NaCrGe2O6 pyroxene | r2SCAN+U | electron effective mass along a direction 7° from [100] 1.5 mₑ | electron effective mass m_e* along the b direction 2.1 mₑ | m_e* at 7° from the ab-plane normal 4.5 mₑ
FeRhPd2 [Pmmn] | r²SCAN | net magnetization 1.29 μB/atom
β-potassium silanide [Pnma] | r²SCAN | ΔE_f -0.19 eV/atom
Al2Te2Se [Imm2] | r2SCAN+rVV10 | ΔE_f -0.67 eV/atom
LuCdSn [I4/mmm] | r²SCAN | tin electric field gradient (V_zz) 12.8 ×10²¹ V/m² | quadrupole asymmetry parameter for tin 0.00
Gd2Sc2BI5 [C2/m] | r2SCAN+rVV10 | shortest Sc–B distance 2.34 Å | shortest Gd–B distance 2.63 Å | shortest Sc–I distance 2.97 Å | shortest Gd–I distance 3.12 Å
Zr6TiIn5 [P2/m] | r²SCAN | stiffness coefficient c46 22.0 GPa
Sr2Pd3Sn4Bi [P-4m2] | r²SCAN | L* value 78 | a* 3 | b* value 3 | CIELAB chroma C* 5
FrAuSn2 [Cmcm] | r²SCAN | real dielectric function ε_1(633 nm) 7.1 | absorptive part ε_2 of the complex permittivity for 633 nm light 16
Sr2AgGa [P2_1/m] | r²SCAN | reflectivity (450 nm) 40 % | reflectivity (550 nm) 50 % | reflectivity (633 nm) 60 % | reflectivity (650 nm) 61 %
BaGe7P12 [R-3] | r2SCAN shifted to the HSE06 gap | index of refraction at 589 nm for light polarized perpendicular to the c-axis 4.20 | refractive index at 589 nm for light polarized along c 3.79
Ra2Ca2P2O [I4/mmm] | r2SCAN+rVV10 shifted to the HSE06 gap | refractive index in the long-wavelength limit 2.66 | optical permittivity ε_opt 7.09 | index of refraction n for 589 nm light 2.88 | double refraction at long wavelengths 0.176 | birefringence Δn at 589 nm 0.028 | direct absorption onset at α = 1 μm⁻¹ 1.20 eV
Fr2TlZrOF5 [I4mm] | r²SCAN | average Bader volume per Fr atom 40.0 Å3 | average Bader volume per Tl atom 28.3 Å3 | average Bader volume per Zr atom 10.1 Å3 | average Bader volume per O atom 18.2 Å3 | average Bader volume per F atom 16.4 Å3
KAg2HfF8 [P-1] | r²SCAN | E above hull 77 meV/atom | cohesive energy of the solid 4.37 eV/atom | ρ_calc 5.09 g/cm³ | heat of formation with spin-orbit effects included -2.703 eV/atom
C7H7N5O3 [P-1] | r2SCAN+rVV10 | mean Bader charge on carbon atoms 1.07 e | mean Bader charge on hydrogen atoms 0.38 e | mean Bader charge on oxygen atoms -1.20 e | mean Bader charge on nitrogen atoms -1.32 e
Sr4EuCl10 [I4/mmm] | r2SCAN+rVV10 shifted to the HSE06 gap | direct absorption onset at α = 1 μm⁻¹ 4.05 eV | calculated absorption onset relative to the band gap 0.19 eV | direct absorption onset at α = 10 μm⁻¹ 8.83 eV | direct-transition absorption coefficient α(589 nm) 0.00 per μm | ideal solar cell efficiency η (thickness L = 0.5 μm, direct absorption) 0.0 %